| Crystal | Symmetry | System | Functional | Remark | Minimum optical phonon frequency ω$_{min}$ at the Γ point (imaginary modes negative) [1/cm] |
|---|---|---|---|---|---|
| RuCoCu$_2$ | Fm$\bar{3}$m | - | SevenNet-l3i5 (machine-learned potential) | - | 154.4 |
| GaBN$_2$ | P$\bar{6}$m2 | - | rev-vdW-DF2 | - | -189.6 |
| As$_2$Te$_3$ (arsenic telluride) | - | atomically thin sheet, biaxial in-plane strain ε = -0.8% | CHGNet 0.3.0 (machine-learned potential) | - | 12.17 |
| PbZrO2Se | P4/mmm | - | MACE-MPA-0 (machine-learned potential) | - | -142.4 |
| ordered Hf$_{0.4}$Zr$_{0.6}$S$_2$ | - | atomically thin sheet | PET-MAD-S 1.6 (machine-learned potential) | - | 27.42 |
| ordered Hf$_{0.5}$Ti$_{0.5}$N | P4/mmm | - | r2SCAN | - | 206.5 |
| NaVO2 | R-3m | +3% biaxial strain in the (001) plane, other dimensions held | SevenNet-l3i5+D3(BJ) (machine-learned potential) | not the ground state | 134.8 |
| half-Heusler ScPdSb | - | - | SevenNet-l3i5+D3(BJ) (machine-learned potential) | - | 172.2 |